Relaxed structures from a DFT study of Fe on Ga's site in Ga3AlP4 (P-43m)

They can include metastable forms and reference structures, such as a clean host or a free molecule. Learned potentials proposed many of the starting structures, and made any amorphous part.

A periodic cell (Al12FeGa35P48, atomic moments summing to 4.2 μB), relaxed in r2SCAN:
96
Lattice="5.4595 10.9189 5.4595 5.4595 5.4595 -10.9189 -5.4595 10.9189 -5.4595" pbc="T T T"
P 1.36 17.757 -15.006
Ga 0 13.652 -13.648
P 1.367 15.019 -12.286
P 4.092 17.747 -12.281
Ga 2.735 8.197 -10.914
Al 0.001 10.916 -10.918
Al 5.455 10.907 -10.91
Ga -2.728 13.647 -10.92
Ga 2.73 13.649 -10.922
Al -0.006 16.379 -10.923
Al 5.457 16.379 -10.919
Ga 2.725 19.116 -10.922
P 1.362 12.286 -9.556
P -1.369 15.014 -9.551
P 4.092 15.016 -9.556
P 1.361 17.744 -9.563
P 6.821 17.742 -9.555
P 4.094 20.474 -9.553
P 6.821 23.205 -9.555
P 4.112 9.535 -9.528
Ga 2.729 5.464 -8.186
Ga 0.001 8.19 -8.189
Fe 5.462 8.175 -8.186
Ga -2.731 10.921 -8.191
Ga 2.735 10.923 -8.191
Ga 8.186 10.925 -8.187
Ga 5.458 13.649 -8.19
Ga 0 13.652 -8.187
Ga 2.727 16.382 -8.192
Ga 8.19 16.381 -8.186
Ga 0.001 19.105 -8.19
Ga 5.46 19.108 -8.188
Ga 2.729 21.839 -8.191
P 4.102 6.836 -6.83
P 6.811 9.541 -6.848
P 1.368 9.559 -6.83
P -1.365 12.283 -6.822
P 4.102 12.282 -6.82
P 1.366 15.017 -6.823
P 6.824 15.015 -6.825
P 4.098 17.74 -6.824
P 9.556 17.743 -6.816
P 1.364 20.473 -6.827
P 6.825 20.475 -6.825
P 4.099 23.202 -6.825
Ga -2.729 8.188 -5.46
Ga 2.73 8.193 -5.46
Al -5.453 10.922 -5.453
Al 0.003 10.919 -5.46
Al 5.466 10.907 -5.465
Ga 2.732 13.647 -5.46
Ga -2.729 13.653 -5.46
Ga 8.19 13.65 -5.458
Al 0 16.376 -5.456
Al 5.463 16.378 -5.457
Ga 2.731 19.106 -5.463
P 1.363 6.825 -4.098
P -1.363 9.555 -4.099
P 4.096 9.555 -4.094
P 1.363 12.287 -4.096
P 6.82 12.284 -4.1
P -1.369 15.019 -4.09
P 4.095 15.015 -4.096
P 9.553 15.02 -4.093
P 1.364 17.745 -4.097
P 6.825 17.748 -4.097
P 4.093 20.473 -4.096
Ga -2.729 5.461 -2.728
Ga 2.728 5.462 -2.727
Ga 0.001 8.191 -2.73
Ga -2.728 10.922 -2.733
Ga 2.731 10.921 -2.73
Ga -0.003 13.648 -2.729
Ga 5.458 13.646 -2.73
Ga 2.729 16.379 -2.729
Ga -0.002 19.108 -2.731
P 1.362 4.095 -1.367
P -1.358 6.821 -1.361
P 4.097 6.823 -1.361
P 1.364 9.559 -1.365
P 4.097 12.283 -1.361
P 1.363 15.014 -1.366
P 6.823 15.014 -1.365
P -1.361 17.745 -1.359
P 4.097 17.743 -1.365
P 1.365 20.474 -1.367
Ga 2.727 8.188 -0.001
Al 5.461 10.915 0.001
Ga 2.728 13.647 0.001
Al 0.001 16.375 0.003
Al 5.459 16.376 0.001
P 1.359 6.824 1.36
P 4.091 9.556 1.363
P 6.821 12.286 1.362
P 4.093 15.014 1.365
Ga 5.456 13.646 2.732

A periodic cell (Al6FeGa17P24, net moment 5 μB), relaxed in HSE06:
48
Lattice="-5.4595 -5.4595 5.4595 -5.4595 5.4595 5.4595 -5.4595 0 -10.9189" pbc="T T T"
P -9.555 -1.365 -6.816
P -6.82 1.367 -6.829
Al -10.917 -5.455 -5.457
Ga -8.183 -2.731 -5.461
Al -10.919 0 -5.457
Al -5.457 0.004 -5.461
Ga -8.191 2.729 -5.458
P -9.558 -4.09 -4.087
P -12.28 -1.367 -4.09
P -6.82 -1.363 -4.096
P -9.555 1.363 -4.096
Fe -10.918 -2.728 -2.727
Ga -5.458 -2.729 -2.728
Ga -13.649 0.003 -2.727
Ga -8.184 0.003 -2.733
Ga -2.727 -0.003 -2.73
Ga -10.917 2.732 -2.73
P -15.014 -1.362 -1.363
P -9.555 -1.366 -1.367
P -4.093 -1.365 -1.362
P -12.278 1.364 -1.363
P -6.817 1.364 -1.364
P -9.553 4.097 -1.363
Ga -8.185 -2.73 0.001
Al -10.915 0.001 -0.001
Al -5.457 -0.001 0.002
Ga -8.187 2.728 -0.002
P -9.551 -4.096 1.364
P -12.278 -1.366 1.359
P -6.821 -1.364 1.367
P -9.553 1.366 1.365
P -4.092 1.362 1.364
P -6.821 4.094 1.362
Ga -10.916 -2.729 2.727
Ga -5.457 -2.73 2.733
Ga -13.645 -0.005 2.729
Ga -8.187 0.001 2.73
Ga -2.729 -0.006 2.73
Ga -5.456 2.73 2.728
P -6.823 -4.096 4.095
P -9.553 -1.363 4.093
P -12.281 1.362 4.095
P -6.821 1.366 4.094
Ga -8.189 -2.73 5.457
Al -10.918 0 5.458
Ga -8.187 2.727 5.461
P -9.556 1.364 6.824
P -6.82 4.097 6.822

A periodic cell (Al6FeGa17P24, charge -1, net moment 4 μB), relaxed in HSE06:
48
Lattice="-5.4595 -5.4595 5.4595 -5.4595 5.4595 5.4595 -5.4595 0 -10.9189" pbc="T T T"
P -6.821 -1.353 -9.549
Ga -8.189 -0.005 -8.153
P -9.562 -1.376 -6.802
P -6.826 1.359 -6.825
Ga -8.186 -2.761 -5.451
Al -5.483 0.003 -5.467
Ga -8.188 2.698 -5.468
P -9.548 -4.098 -4.091
P -6.827 -1.367 -4.089
P -9.562 1.356 -4.09
P -4.09 1.359 -4.107
Fe -10.917 -2.728 -2.728
Ga -5.467 -2.729 -2.725
Ga -8.192 -0.002 -2.709
Ga -2.727 0.005 -2.731
Ga -10.917 2.727 -2.73
P -6.832 -4.1 -1.364
P -15.006 -1.366 -1.368
P -9.543 -1.363 -1.364
P -4.091 -1.364 -1.362
P -12.272 1.356 -1.369
P -6.805 1.374 -1.366
P -9.555 4.107 -1.369
Ga -8.19 -2.705 -0.006
Al -16.351 0.004 0.01
Al -10.893 -0.007 -0.013
Al -5.452 0.006 0.005
Ga -8.191 2.734 -0.012
P -12.272 -1.376 1.342
P -6.814 -1.359 1.372
P -9.55 1.376 1.369
P -4.082 1.359 1.363
P -6.822 4.094 1.362
Ga -10.911 -2.728 2.712
Ga -5.464 -2.728 2.747
Ga -13.645 -0.005 2.693
Ga -8.188 0.005 2.731
Ga -5.445 2.73 2.725
P -6.825 -4.101 4.108
P -9.562 -1.359 4.089
P -6.822 1.376 4.09
Ga -8.183 -2.704 5.464
Al -10.923 0.008 5.456
Al -5.481 -0.008 5.472
Ga -8.184 2.734 5.47
P -6.83 -1.364 6.824
P -9.568 1.374 6.827
Ga -8.182 -0.003 8.167

A periodic cell (Al6FeGa17P24, charge -2, net moment 3 μB), relaxed in HSE06:
48
Lattice="-5.4595 -5.4595 5.4595 -5.4595 5.4595 5.4595 -5.4595 0 -10.9189" pbc="T T T"
P -6.819 -1.357 -9.547
Ga -8.168 0.01 -8.131
P -9.555 -1.378 -6.807
P -6.79 1.374 -6.842
P -9.548 4.088 -6.829
Al -5.499 0.008 -5.474
Ga -8.166 2.676 -5.489
Ga -8.207 -2.784 -5.43
Al -10.94 -0.022 -5.43
P -9.584 -4.085 -4.075
P -12.254 -1.382 -4.079
P -6.827 -1.371 -4.089
P -9.551 1.361 -4.088
Fe -10.917 -2.731 -2.73
Ga -5.474 -2.727 -2.722
Ga -8.215 -0.028 -2.693
Ga -2.729 0.011 -2.729
Ga -10.915 2.719 -2.729
P -6.834 -4.101 -1.363
P -9.581 -1.382 -1.381
P -4.102 -1.356 -1.356
P -12.282 1.361 -1.372
P -6.817 1.376 -1.371
P -9.553 4.105 -1.37
Ga -8.213 -2.686 -0.028
Al -16.336 0.008 0.017
Al -10.894 -0.021 -0.029
Al -5.462 0.017 0.012
Ga -8.195 2.737 -0.007
P -12.277 -1.379 1.348
P -9.548 -4.098 1.352
P -6.822 -1.362 1.375
P -9.568 1.373 1.365
P -4.08 1.359 1.365
P -6.816 4.104 1.357
Ga -10.913 -2.725 2.712
Ga -5.461 -2.724 2.748
Ga -13.665 0.011 2.671
Ga -8.186 0.02 2.73
Ga -5.441 2.734 2.722
P -6.825 -4.098 4.107
P -9.552 -1.361 4.085
P -6.806 1.374 4.095
Al -10.913 0.016 5.45
Ga -8.162 -2.686 5.486
Ga -8.179 2.738 5.466
P -9.557 1.376 6.83
Ga -8.16 -0.029 8.152

A periodic cell (Al6FeGa17P24, charge +3, net moment 2 μB), relaxed in HSE06:
48
Lattice="-5.4595 -5.4595 5.4595 -5.4595 5.4595 5.4595 -5.4595 0 -10.9189" pbc="T T T"
P -6.839 1.397 -6.838
Ga -8.156 -2.668 -5.492
Al -10.884 0.005 -5.468
Al -5.393 0.026 -5.462
Ga -8.217 2.787 -5.43
P -9.547 -4.048 -4.065
P -12.281 -1.41 -4.072
P -6.803 -1.345 -4.116
P -9.555 1.363 -4.096
Ga -8.154 0.021 -2.782
Fe -10.922 -2.73 -2.72
Ga -13.676 0.018 -2.682
Ga -2.727 -0.018 -2.734
Ga -10.919 2.738 -2.729
Ga -5.464 2.723 -2.708
P -9.551 -1.407 -1.384
P -4.075 -1.375 -1.367
P -6.834 1.35 -1.358
P -12.285 1.366 -1.36
P -9.556 4.094 -1.366
P -15.03 -1.339 -1.336
Ga -8.142 -2.789 0.027
Al -10.952 0.006 0.008
Al -5.459 -0.026 -0.019
Al -0.065 0.029 0.005
Ga -8.184 2.719 0.002
P -9.548 -4.074 1.385
P -12.286 -1.354 1.377
P -6.826 -1.356 1.357
P -9.535 1.343 1.351
P -4.126 1.366 1.362
P -6.83 4.082 1.37
Ga -5.452 -2.738 2.703
Ga -8.184 -0.015 2.731
Ga -2.742 -0.001 2.665
Ga -10.891 2.727 2.712
Ga -5.474 2.729 2.745
Ga -13.63 0 2.797
P -6.829 -4.076 4.075
P -9.551 -1.358 4.096
P -4.096 -1.358 4.085
P -6.826 1.347 4.105
P -12.242 1.368 4.094
Ga -8.23 -2.784 5.428
Al -10.916 -0.026 5.477
Ga -8.187 2.712 5.454
P -9.543 1.349 6.816
P -6.823 4.093 6.824

A periodic cell (Al6FeGa17P24, charge +2, net moment 1 μB), relaxed in HSE06:
48
Lattice="-5.4595 -5.4595 5.4595 -5.4595 5.4595 5.4595 -5.4595 0 -10.9189" pbc="T T T"
P -6.835 -1.368 -9.541
P -6.853 1.393 -6.828
P -9.583 4.121 -6.781
Ga -8.17 -2.679 -5.465
Al -5.402 0.029 -5.462
Al -10.89 -0.004 -5.443
Ga -8.213 2.776 -5.433
P -9.542 -4.051 -4.058
P -12.297 -1.401 -4.05
P -6.799 -1.341 -4.111
P -9.556 1.37 -4.084
Ga -8.161 0.017 -2.768
Fe -10.925 -2.731 -2.707
Ga -13.675 0.013 -2.673
Ga -2.731 -0.017 -2.723
Ga -10.923 2.741 -2.718
Ga -5.459 2.728 -2.706
P -9.539 -1.396 -1.386
P -4.096 -1.364 -1.355
P -6.836 1.358 -1.358
P -9.551 4.091 -1.357
P -12.289 1.372 -1.35
Ga -8.16 -2.773 0.017
Al -10.952 -0.004 0.004
Al -5.472 -0.011 0.001
Al -0.064 0.031 0.025
Ga -8.182 2.726 0.014
P -9.544 1.341 1.35
P -9.545 -4.078 1.389
P -12.289 -1.356 1.384
P -6.835 -1.363 1.369
P -4.129 1.369 1.378
P -6.82 4.092 1.376
Ga -5.461 -2.735 2.723
Ga -8.188 -0.005 2.74
Ga -2.747 0.003 2.694
Ga -10.894 2.729 2.718
Ga -13.636 0.005 2.787
Ga -5.481 2.731 2.76
P -6.837 -4.08 4.089
P -9.546 -1.363 4.106
P -4.098 -1.359 4.099
P -6.829 1.343 4.128
P -12.247 1.369 4.099
Ga -8.217 -2.77 5.458
Al -10.909 -0.013 5.478
Ga -8.198 2.722 5.463
P -9.545 1.355 6.836

A periodic cell (Al6FeGa17P24, charge +1), relaxed in HSE06:
48
Lattice="-5.4595 -5.4595 5.4595 -5.4595 5.4595 5.4595 -5.4595 0 -10.9189" pbc="T T T"
Al -5.494 0.037 -10.879
P -6.75 1.463 -6.903
P -9.547 -1.34 -6.828
Al -5.428 0.035 -5.476
Ga -8.176 2.772 -5.453
Ga -8.204 -2.686 -5.445
Al -10.892 -0.013 -5.432
P -6.816 -1.335 -4.114
P -9.542 1.378 -4.103
P -4.102 1.375 -4.073
P -12.286 4.09 -4.088
P -9.641 -3.987 -3.986
P -12.194 -1.455 -3.988
Ga -8.199 -0.005 -2.757
Fe -10.926 -2.724 -2.712
Ga -13.639 -0.009 -2.684
Ga -2.729 -0.004 -2.72
Ga -10.921 2.736 -2.718
Ga -5.471 2.731 -2.699
P -9.647 -1.455 -1.451
P -4.094 -1.373 -1.362
P -6.846 1.34 -1.356
P -15.026 -1.333 -1.321
P -12.301 1.378 -1.335
P -9.554 4.09 -1.349
Ga -8.201 -2.761 -0.006
Al -10.949 -0.014 -0.008
Al -5.463 -0.01 0.001
Ga -8.187 2.719 0.015
P -6.842 -1.371 1.349
P -12.297 -1.337 1.393
P -9.552 1.332 1.353
P -4.115 1.369 1.377
P -6.823 4.084 1.384
Ga -5.449 -2.73 2.717
Ga -8.189 -0.017 2.74
Ga -2.713 0.023 2.704
Ga -10.909 2.73 2.71
Ga -13.67 0.026 2.775
Ga -5.467 2.73 2.77
P -6.817 -4.083 4.095
P -9.541 -1.37 4.128
P -6.825 1.334 4.126
P -12.265 1.371 4.1
Ga -8.179 -2.759 5.483
Al -10.919 -0.009 5.478
Ga -8.194 2.718 5.463
P -9.534 1.339 6.835

A periodic cell (Al6FeGa17P24, charge +1, net moment 2 μB), relaxed in HSE06:
48
Lattice="-5.4595 -5.4595 5.4595 -5.4595 5.4595 5.4595 -5.4595 0 -10.9189" pbc="T T T"
P -6.825 -1.338 -9.543
P -9.555 -1.372 -6.815
P -6.891 1.441 -6.823
P -9.584 4.116 -6.792
Ga -8.131 -2.716 -5.499
Al -5.435 0.048 -5.496
Al -10.926 -5.413 -5.422
Al -10.901 -0.026 -5.435
Ga -8.241 2.755 -5.42
P -9.477 -4.03 -4.09
P -6.794 -1.341 -4.133
P -9.575 1.361 -4.077
P -12.313 -1.397 -4.043
Ga -8.166 -0.001 -2.773
Fe -10.913 -2.797 -2.74
Ga -13.677 0.007 -2.694
Ga -2.722 -0.004 -2.727
Ga -5.447 2.718 -2.729
Ga -10.917 2.753 -2.729
P -9.537 -1.398 -1.399
P -4.08 -1.375 -1.37
P -12.26 1.361 -1.387
P -6.83 1.355 -1.376
P -9.545 4.12 -1.377
Ga -8.158 -2.769 -0.004
Al -10.936 -0.022 -0.02
Al -5.464 -0.013 -0.019
Ga -8.192 2.73 -0.013
P -9.547 1.345 1.342
P -9.541 -4.093 1.359
P -12.273 -1.376 1.363
P -6.829 -1.36 1.353
P -4.124 1.35 1.362
P -6.83 4.08 1.373
Ga -5.469 -2.731 2.729
Ga -13.613 0.004 2.73
Ga -8.19 -0.007 2.731
Ga -2.753 0.009 2.722
Ga -10.906 2.732 2.71
Ga -5.465 2.725 2.749
P -6.825 -4.087 4.108
P -9.554 -1.362 4.104
P -6.827 1.342 4.119
P -12.249 1.353 4.093
Ga -8.218 -2.763 5.462
Al -10.913 -0.01 5.48
Ga -8.183 2.73 5.472
P -9.553 1.366 6.836

A periodic cell (Al6FeGa17P24, charge +1, net moment 4 μB), relaxed in HSE06:
48
Lattice="-5.4595 -5.4595 5.4595 -5.4595 5.4595 5.4595 -5.4595 0 -10.9189" pbc="T T T"
P -6.861 1.412 -6.868
P -9.548 -1.372 -6.825
Ga -8.165 -2.722 -5.479
Al -5.434 0.026 -5.487
Al -10.884 -0.019 -5.445
Ga -8.21 2.75 -5.443
P -9.562 -4.066 -4.101
P -6.813 -1.348 -4.113
P -9.555 1.361 -4.079
Fe -10.88 -2.726 -2.712
Ga -13.664 -0.001 -2.69
Ga -8.165 0.006 -2.739
Ga -2.733 -0.003 -2.739
Ga -10.921 2.741 -2.727
Ga -5.464 2.724 -2.731
P -9.555 -1.358 -1.369
P -4.083 -1.368 -1.364
P -12.266 1.359 -1.364
P -6.818 1.364 -1.362
P -9.548 4.105 -1.374
Ga -8.167 -2.732 0.003
Al -10.902 0.008 0.009
Al -5.461 -0.012 -0.01
Al -0.013 0.007 0.007
Ga -8.184 2.731 0
P -9.553 -4.082 1.355
P -12.273 -1.358 1.361
P -6.818 -1.357 1.365
P -9.538 1.367 1.372
P -4.114 1.353 1.363
P -6.823 4.09 1.373
Ga -5.469 -2.734 2.726
Ga -13.638 0.01 2.733
Ga -8.186 -0.009 2.737
Ga -2.743 -0.012 2.701
Ga -10.901 2.739 2.719
Ga -5.466 2.72 2.736
P -6.823 -4.101 4.094
P -9.557 -1.367 4.104
P -6.82 1.342 4.119
P -12.27 1.373 4.088
P -4.115 4.094 4.112
Ga -8.212 -2.773 5.445
Al -10.925 -0.002 5.465
Ga -8.189 2.719 5.464
P -6.85 -1.404 6.845
P -9.552 1.355 6.832
P -6.826 4.092 6.818

A periodic cell (Al6FeGa17P24, net moment 5 μB), relaxed in DD-RSH-CAM:
48
Lattice="-5.4595 -5.4595 5.4595 -5.4595 5.4595 5.4595 -5.4595 0 -10.9189" pbc="T T T"
P -9.56 -1.363 -6.813
P -6.827 1.349 -6.811
Ga -8.18 -2.731 -5.465
Al -5.456 -0.004 -5.454
Ga -8.194 2.728 -5.454
P -9.549 -4.109 -4.106
P -6.819 -1.364 -4.094
P -9.559 1.36 -4.096
P -4.093 1.36 -4.098
Fe -10.918 -2.727 -2.728
Ga -5.458 -2.729 -2.725
Ga -8.18 0.007 -2.731
Ga -2.728 -0.004 -2.73
Ga -10.917 2.733 -2.73
P -4.095 -1.361 -1.359
P -12.274 1.36 -1.362
P -6.811 1.363 -1.359
P -9.555 4.098 -1.359
P -9.546 -1.348 -1.348
Ga -8.18 -2.73 0.006
Al -10.914 0.009 0.007
Al -5.456 -0.001 0.002
Ga -8.186 2.728 -0.002
P -12.274 -1.364 1.356
P -6.815 -1.359 1.366
P -9.553 1.368 1.367
P -4.094 1.359 1.36
P -6.818 4.098 1.359
Ga -10.915 -2.73 2.726
Ga -5.458 -2.73 2.734
Ga -13.641 -0.01 2.729
Ga -8.187 0 2.73
Ga -2.733 -0.01 2.73
Ga -5.456 2.73 2.725
P -6.821 -4.1 4.098
P -9.559 -1.359 4.094
P -12.279 1.359 4.1
P -6.821 1.368 4.093
P -4.096 4.096 4.095
Ga -8.194 -2.73 5.452
Al -10.918 0 5.459
Al -5.461 0.008 5.454
Ga -8.188 2.728 5.46
Al -5.458 5.456 5.454
P -6.829 -1.35 6.81
P -9.562 1.363 6.819
P -6.819 4.099 6.818
Ga -8.194 0.007 8.191

A periodic cell (Al6FeGa17P24, charge -1, net moment 4 μB), relaxed in DD-RSH-CAM with forces of up to 0.10 eV/Å left:
48
Lattice="-5.4595 -5.4595 5.4595 -5.4595 5.4595 5.4595 -5.4595 0 -10.9189" pbc="T T T"
P -6.818 -1.36 -9.557
Ga -8.191 -0.013 -8.16
P -9.567 -1.375 -6.806
P -6.844 1.326 -6.799
Ga -8.187 -2.757 -5.45
Al -5.477 -0.003 -5.461
Ga -8.187 2.703 -5.469
Al -10.93 -0.003 -5.446
P -9.532 -4.132 -4.119
P -6.814 -1.371 -4.089
P -9.558 1.363 -4.09
P -4.087 1.354 -4.107
Fe -10.918 -2.729 -2.729
Ga -5.464 -2.727 -2.714
Ga -8.183 -0.001 -2.713
Ga -2.728 -0.002 -2.729
Ga -10.916 2.727 -2.729
P -12.275 1.362 -1.369
P -6.805 1.378 -1.368
P -9.554 4.1 -1.361
P -4.104 -1.353 -1.347
P -9.525 -1.331 -1.338
Ga -8.187 -2.706 -0.005
Al -16.357 -0.003 0.002
Al -10.905 -0.004 -0.011
Al -5.465 0.011 0.01
Ga -8.191 2.73 -0.002
P -12.268 -1.376 1.349
P -6.813 4.108 1.349
P -6.817 -1.358 1.377
P -9.571 1.372 1.365
P -4.09 1.355 1.361
Ga -10.905 -2.728 2.712
Ga -5.467 -2.728 2.747
Ga -13.643 -0.011 2.701
Ga -8.187 0.02 2.729
Ga -5.452 2.733 2.714
P -6.826 -4.105 4.106
P -9.556 -1.356 4.083
P -12.284 1.355 4.101
P -6.803 1.372 4.094
P -4.101 4.089 4.089
Ga -8.187 -2.707 5.463
Al -10.91 0.01 5.451
Ga -8.183 2.731 5.461
P -6.85 -1.332 6.797
P -9.568 1.377 6.826
Ga -8.19 0 8.172

A periodic cell (Al6FeGa17P24, charge -2, net moment 3 μB), relaxed in DD-RSH-CAM:
48
Lattice="-5.4595 -5.4595 5.4595 -5.4595 5.4595 5.4595 -5.4595 0 -10.9189" pbc="T T T"
P -6.81 -1.352 -9.552
Ga -8.191 -0.003 -8.16
P -9.561 -1.374 -6.801
P -6.84 1.335 -6.796
Ga -8.183 -2.776 -5.454
Al -5.479 0.001 -5.454
Ga -8.193 2.683 -5.463
P -9.539 -4.121 -4.117
P -6.82 -1.374 -4.09
P -9.569 1.351 -4.09
P -4.092 1.354 -4.105
Fe -10.919 -2.727 -2.726
Ga -5.468 -2.725 -2.716
Ga -8.183 0.001 -2.708
Ga -2.728 -0.009 -2.729
Ga -10.917 2.712 -2.729
P -4.098 -1.355 -1.351
P -12.267 1.351 -1.366
P -6.802 1.375 -1.362
P -9.563 4.108 -1.367
P -9.526 -1.341 -1.333
Ga -8.188 -2.7 0.004
Al -16.354 0.002 -0.003
Al -10.89 0.001 0.001
Al -5.454 0.001 0.007
Ga -8.197 2.742 -0.012
P -12.272 -1.374 1.34
P -6.804 -1.353 1.377
P -9.557 1.375 1.372
P -4.083 1.357 1.355
P -6.82 4.104 1.355
Ga -10.914 -2.72 2.708
Ga -13.643 -0.001 2.699
Ga -8.187 -0.003 2.731
Ga -5.445 2.736 2.716
Ga -5.459 -2.721 2.75
P -6.821 -4.106 4.104
P -9.573 -1.352 4.086
P -12.289 1.356 4.103
P -6.815 1.377 4.087
P -4.093 4.088 4.091
Ga -8.184 -2.7 5.453
Al -10.922 0.001 5.456
Al -5.484 0.001 5.458
Ga -8.177 2.743 5.47
P -6.845 -1.341 6.791
P -9.571 1.375 6.821
Ga -8.189 0 8.165

A periodic cell (Al6FeGa17P24, charge +3, net moment 2 μB), relaxed in DD-RSH-CAM:
48
Lattice="-5.4595 -5.4595 5.4595 -5.4595 5.4595 5.4595 -5.4595 0 -10.9189" pbc="T T T"
P -6.814 -1.357 -9.558
P -6.854 1.361 -6.798
Ga -8.158 -2.692 -5.488
Al -10.902 0.002 -5.469
Al -5.409 0.016 -5.45
Ga -8.217 2.764 -5.432
P -9.526 -4.089 -4.109
P -6.805 -1.355 -4.106
P -9.567 1.354 -4.092
Ga -8.165 0.008 -2.762
Fe -10.919 -2.729 -2.725
Ga -13.668 0.009 -2.703
Ga -2.725 -0.014 -2.733
Ga -10.918 2.736 -2.727
Ga -5.464 2.72 -2.713
P -4.077 -1.358 -1.356
P -12.274 1.355 -1.364
P -6.827 1.35 -1.356
P -9.561 4.104 -1.362
P -9.533 -1.377 -1.338
Ga -8.148 -2.77 0.028
Al -10.937 0.004 0.013
Al -5.457 -0.017 -0.011
Al -0.043 0.019 -0.007
Ga -8.186 2.72 -0.002
P -9.551 -4.077 1.38
P -12.281 -1.358 1.37
P -6.817 -1.347 1.36
P -9.541 1.355 1.357
P -4.118 1.369 1.358
P -6.827 4.097 1.361
Ga -5.452 -2.736 2.707
Ga -8.186 -0.016 2.731
Ga -2.739 0 2.678
Ga -10.891 2.728 2.727
Ga -5.477 2.727 2.731
Ga -13.633 0.001 2.779
P -6.821 -4.076 4.082
P -9.563 -1.35 4.094
P -4.099 -1.358 4.094
P -12.251 1.37 4.096
P -6.823 1.356 4.101
P -4.109 4.108 4.11
Ga -8.224 -2.765 5.427
Al -10.919 -0.017 5.469
Ga -8.186 2.714 5.459
P -6.844 -1.38 6.806
P -9.552 1.352 6.814

A periodic cell (Al6FeGa17P24, charge +2, net moment 1 μB), relaxed in DD-RSH-CAM:
48
Lattice="-5.4595 -5.4595 5.4595 -5.4595 5.4595 5.4595 -5.4595 0 -10.9189" pbc="T T T"
P -6.893 1.327 -6.767
P -9.576 4.111 -6.793
Ga -8.161 -2.693 -5.475
Al -10.899 0.011 -5.457
Al -5.411 0.009 -5.447
Ga -8.222 2.764 -5.423
P -9.501 -4.119 -4.121
P -6.807 -1.35 -4.102
P -9.57 1.36 -4.076
Ga -8.156 0.023 -2.753
Fe -10.924 -2.727 -2.708
Ga -13.681 0.02 -2.689
Ga -2.729 -0.009 -2.721
Ga -10.922 2.745 -2.717
Ga -5.453 2.725 -2.713
P -4.095 -1.359 -1.355
P -12.275 1.361 -1.358
P -9.496 -1.333 -1.316
P -6.818 1.366 -1.348
P -9.552 4.096 -1.35
Ga -8.156 -2.764 0.032
Al -10.942 0.011 0.019
Al -5.461 -0.007 -0.002
Al -0.052 0.011 0.011
Ga -8.182 2.727 0.011
P -9.55 -4.089 1.381
P -12.276 -1.361 1.375
P -1.37 -1.366 1.372
P -6.814 -1.348 1.373
P -9.543 1.356 1.365
P -4.125 1.367 1.372
P -6.823 4.097 1.376
Ga -5.465 -2.736 2.729
Ga -8.188 -0.007 2.739
Ga -2.754 -0.009 2.696
Ga -10.902 2.728 2.733
Ga -5.478 2.731 2.746
Ga -13.63 -0.007 2.78
P -6.828 -4.087 4.098
P -4.109 -1.362 4.108
P -9.566 -1.348 4.104
P -12.255 1.366 4.107
P -6.832 1.354 4.116
Ga -8.222 -2.762 5.445
Al -10.921 -0.009 5.48
Ga -8.197 2.725 5.466
P -6.882 -1.338 6.8
P -9.563 1.364 6.824

A periodic cell (Al6FeGa17P24, charge +2, net moment 3 μB), relaxed in DD-RSH-CAM:
48
Lattice="-5.4595 -5.4595 5.4595 -5.4595 5.4595 5.4595 -5.4595 0 -10.9189" pbc="T T T"
P -6.818 -1.358 -9.553
P -9.567 -1.359 -6.809
P -6.849 1.364 -6.788
P -9.567 4.107 -6.806
Ga -8.178 -2.717 -5.465
Al -10.908 0.007 -5.456
Al -5.423 0.003 -5.448
Ga -8.201 2.766 -5.436
P -9.555 -4.087 -4.08
P -6.821 -1.355 -4.096
P -9.567 1.367 -4.085
P -4.092 1.362 -4.071
Fe -10.91 -2.728 -2.724
Ga -13.67 0.019 -2.706
Ga -8.179 0.007 -2.746
Ga -2.721 -0.017 -2.719
Ga -10.924 2.74 -2.715
Ga -5.462 2.717 -2.717
P -4.099 -1.355 -1.353
P -12.282 1.367 -1.352
P -9.551 4.101 -1.354
P -9.556 -1.346 -1.322
P -6.825 1.355 -1.345
Ga -8.178 -2.765 0.018
Al -10.935 0.019 0.025
Al -5.462 -0.015 0.005
Al -0.01 0.009 0.006
Ga -8.185 2.726 0.011
P -12.274 -1.355 1.381
P -6.828 -1.351 1.37
P -9.551 1.369 1.374
P -4.121 1.36 1.371
P -6.813 4.096 1.374
Ga -5.465 -2.734 2.724
Ga -8.198 -0.011 2.74
Ga -2.731 -0.001 2.708
Ga -10.906 2.734 2.738
Ga -5.464 2.727 2.747
Ga -13.637 0.001 2.751
P -6.819 -4.091 4.101
P -9.564 -1.36 4.111
P -12.265 1.371 4.104
P -6.831 1.359 4.108
Ga -8.201 -2.764 5.458
Al -10.922 -0.006 5.472
Ga -8.191 2.727 5.465
P -6.85 -1.354 6.833
P -9.564 1.369 6.823

A periodic cell (Al6FeGa17P24, charge +1), relaxed in DD-RSH-CAM:
48
Lattice="-5.4595 -5.4595 5.4595 -5.4595 5.4595 5.4595 -5.4595 0 -10.9189" pbc="T T T"
P -6.75 1.456 -6.894
P -9.548 -1.338 -6.827
Al -5.427 0.034 -5.475
Ga -8.176 2.772 -5.452
Al -10.952 -5.423 -5.42
Ga -8.205 -2.689 -5.446
Al -10.89 -0.012 -5.434
P -6.813 -1.333 -4.119
P -9.544 1.376 -4.105
P -4.105 1.373 -4.075
P -12.283 4.092 -4.092
P -9.642 -3.993 -3.993
P -12.197 -1.446 -3.999
Ga -8.199 -0.007 -2.758
Fe -10.928 -2.718 -2.71
Ga -13.64 -0.009 -2.684
Ga -2.729 -0.004 -2.72
Ga -10.921 2.735 -2.718
Ga -5.472 2.73 -2.698
P -9.646 -1.445 -1.438
P -4.098 -1.371 -1.361
P -6.845 1.335 -1.352
P -15.03 -1.331 -1.318
P -12.298 1.376 -1.332
P -9.556 4.093 -1.347
Ga -8.199 -2.762 -0.005
Al -10.951 -0.012 -0.005
Al -5.462 -0.011 0.001
Ga -8.186 2.719 0.015
P -6.838 -1.368 1.347
P -9.554 1.329 1.35
P -12.294 -1.335 1.392
P -4.119 1.366 1.375
P -6.82 4.087 1.382
Ga -5.448 -2.73 2.716
Ga -8.189 -0.017 2.74
Ga -2.714 0.022 2.704
Ga -10.909 2.73 2.708
Ga -13.67 0.026 2.773
Ga -5.467 2.73 2.771
P -6.813 -4.085 4.097
P -9.544 -1.367 4.131
P -6.823 1.331 4.13
P -12.261 1.367 4.101
Ga -8.18 -2.76 5.482
Al -10.92 -0.009 5.478
Ga -8.194 2.719 5.463
P -9.536 1.335 6.832
